Calculated properties

According to r2SCAN, FeSi5P12O42 (space group P-1, No. 2) (remark: the magnetic order is undecided) has a site magnetic moment (max.) of 3.18 μB and a magnetic polarization J of 0.07 T.

At the HSE06 level, Cs8(NO2)(N3)7 (space group Pc) shows a computed energy band gap of 4.27 eV.

According to HSE06, AlFe2Mn2WVSi (space group P-4m2, No. 115) has a computed energy band gap of 0.26 eV.

At the r2SCAN+rVV10 level, Th6BeCa6F30 (space group R-3, No. 148) shows an atomic volume of 13.7 Å³/atom.

At the r2SCAN level, TaSn2Ba3KO10 (space group I4mm, No. 107) shows an elongation of the equilibrium morphology of 1, a percentage of total facet area from the dominant form in the equilibrium morphology of 47 % and a formation energy of a 5-nanometer particle of -2.540 eV atom⁻¹.

According to r2SCAN, ScHfOs2 (space group Fm-3m) has a formation energy of -0.61 eV atom⁻¹.

At the r2SCAN level, Al2Tl2Cd2Ti9C5(0001) surface (space group R3m, No. 160) (remark: on the first side of (0001), next to Tl) shows a r²SCAN barrier height Eb for dissociative chemisorption of gaseous H2 of 1.58 eV, a H2 dissociation TS energy (r2SCAN) of 1.58 eV and a r2SCAN energy of H2 fragments coadsorbed on neighboring sites of 0.93 eV.

At the r2SCAN+rVV10 level, orthorhombic AlAgO2 shows a formation energy of -2.12 eV atom⁻¹.

At the r2SCAN level, Ir15PtLa16O48 (space group P-1, No. 2) (remark: the magnetic order is undecided) shows a magnetization M of 0.01 Bohr magnetons per atom.

At the HSE06 level, AgPt2Se3 (space group P-3m1) shows a computed energy band gap of 0.56 eV.

According to r2SCAN, TmLaO2Te(001) surface (space group I4mm, No. 107) (remark: may be polar) has a surface energy γ of 0.77 J m-2.

At the r2SCAN level, Ge5Si (space group Cmc21, No. 36) shows a B0 of 76 GPa.

According to r2SCAN+rVV10, GeOsS (space group Pmn21, No. 31) has an atomic volume of 15.9 Å³/atom.

At the r2SCAN+rVV10 level, CuTb8Ag8Rb15Cl48 (space group Fmm2, No. 42) shows a formation energy of -2.10 eV atom⁻¹.

At the RPBE level, Au3Ag2Pt13B2(0001) surface (space group P31m, No. 157) (slab: large) shows a DFT (RPBE) adsorption energy for C* of 1.73 eV, a RPBE adsorption energy of CH3 of 0.73 eV and a DFT-RPBE adsorption energy of atomic carbon minus that of CH3 of 1.00 eV.

According to PBEsol, the (311) surface of C54 TiGe2 (space group Fddd) has a work function φ of 4.29 eV.

At the r2SCAN level, Zr2O3Se (space group P21, No. 4) shows a magnetization M of 0.00 Bohr magnetons per atom.

At the learned potential, on a structure that it relaxed and DFT didn't level, Ti16N17(0001) surface (space group P-6m2, No. 187) shows a MLIP adsorption energy of H (MLIP-relaxed structure, no DFT relaxation) of -1.37 eV.

According to r2SCAN, Mg2ScSbO6 (space group R-3) has a crystal density of 4.52 g/cm3, a formation energy ΔEcp relative to the most competing phases of 42 meV/atom and an E_coh per atom of 5.41 eV atom⁻¹.

At the r2SCAN+rVV10 level, K2SbOF5(201) surface (space group P4nc, No. 104) shows a surface energy γ of 0.22 J m-2.

According to r2SCAN+rVV10, KY2AgTe4 (space group Cmcm) has a crystal density of 5.43 g/cm3, a formation energy ΔEcp relative to the most competing phases of 16 meV/atom and an E_coh per atom of 4.21 eV atom⁻¹.

According to r2SCAN, Cu2Th3S7 (space group P63) has a modulus of elasticity in shear of 45 GPa and an E of 115 GPa.

According to HSE06, Sc3La5O12 (space group P-1, No. 2) has a computed energy band gap of 5.61 eV.

At the r2SCAN level, V7Gd8O24 (space group P-1, No. 2) shows an atomic volume of 11.6 Å³/atom.